Computed values

Pd5Cu (P-6m2, #187)
functional: EAM (force field)
bulk modulus K: 180 GPa

FeRh4AuGa2 (P4/mmm, #123)
functional: DFT (PBEsol)
bulk modulus K: 216 GPa

Fe5Pt4Ni (Pmmm, #47)
functional: DFT-LDA
bulk modulus K: 251 GPa

MgCu2Zn3Si2 (P3m1, #156)
functional: PET-OMat-S (machine-learned potential)
bulk modulus K: 68 GPa

Al8N2AsP3Sb2 (C2)
functional: SevenNet-0 (machine-learned potential)
bulk modulus K: 82 GPa

Zr2Ag2Tl3Sn (Fmmm)
functional: SevenNet-0 (machine-learned potential)
bulk modulus K: 77 GPa

Sc2Co3In (P63/mmc)
functional: PET-OMat-S (machine-learned potential)
remark: doubtful: it relaxed to a cell whose proportions differ from the given one's by over 8%
bulk modulus K: 113 GPa

AsBi (C2/m, #12)
functional: DFT (r2SCAN)
remark: doubtful: it relaxed to a cell whose proportions differ from the given one's by over 8%
bulk modulus K: 27 GPa

CaAu3Ni2 (P6/mmm), on the lattice of BaAu3Ni2
functional: DFT (r2SCAN)
bulk modulus K: 83 GPa

Ba2SrI6 (P-62m)
functional: DFT (r2SCAN)
bulk modulus K: 25 GPa

CaCu2In2S5 (P1, #1)
functional: PET-OMAD-S (machine-learned potential)
bulk modulus K: 61 GPa

Cs2CaSnO4 (P2/m)
functional: SevenNet-l3i5 (machine-learned potential)
bulk modulus K: 71 GPa

MgZn3SSe3 (P3m1, #156)
functional: DFT (r2SCAN)
bulk modulus K: 63 GPa

Ti4PbSiN2 (P-6m2), on the lattice of Ti4SnSiN2
functional: DFT (r2SCAN)
bulk modulus K: 177 GPa

SrReTeO6 (P312, #149)
functional: DFT (PBEsol)
bulk modulus K: 89 GPa

Cs4RbAuO2Te (P4/mmm)
functional: DFT (r2SCAN)
bulk modulus K: 20 GPa

Rb2SBr4 (I4/mmm, #139)
functional: DFT (PBEsol)
bulk modulus K: 10 GPa

HfTiC (P4/nmm, #129)
functional: PET-MAD-S 1.6 (machine-learned potential)
bulk modulus K: 180 GPa

Ga2TeSe (P3m1)
functional: rev-vdW-DF2
bulk modulus K: 27 GPa

TiRhCoCu (F-43m, #216)
functional: MACE-MPA-0 (machine-learned potential)
bulk modulus K: 188 GPa

Hf3TaC4 (Pm-3m, #221)
functional: DFT (PBEsol)
bulk modulus K: 277 GPa

Hf2WPt (P4/mmm, #123)
functional: hybrid DFT (HSE06)
bulk modulus K: 189 GPa

Cd2ZnS2Te (P3m1, #156)
functional: Stillinger-Weber (force field)
bulk modulus K: 68 GPa

Cu2HgIn2Se5 (Cm, #8)
functional: MACE-MPA-0+D3(BJ) (machine-learned potential)
bulk modulus K: 56 GPa

Hf5Sb4 (P63/mcm)
functional: DFT (r2SCAN)
bulk modulus K: 118 GPa

V4InAlC2 (P-6m2, #187)
functional: PET-OMat-S (machine-learned potential)
bulk modulus K: 151 GPa

Ti2Si (I4/mcm)
functional: DFT (PBEsol)
bulk modulus K: 149 GPa

In4AlP4As (I-4m2, #119)
functional: MACE-MPA-0 (machine-learned potential)
bulk modulus K: 70 GPa

CdAl2O4 (P-42m)
functional: DFT (PBEsol)
bulk modulus K: 109 GPa

La2Y2In2O (I4/mmm, #139)
functional: MACE-MPA-0 (machine-learned potential)
bulk modulus K: 53 GPa

Se2O (C2, #5)
functional: r2SCAN+D3(BJ)
bulk modulus K: 22 GPa

Pd3CoPtNi5 (Pm, #6)
functional: EAM (force field)
bulk modulus K: 167 GPa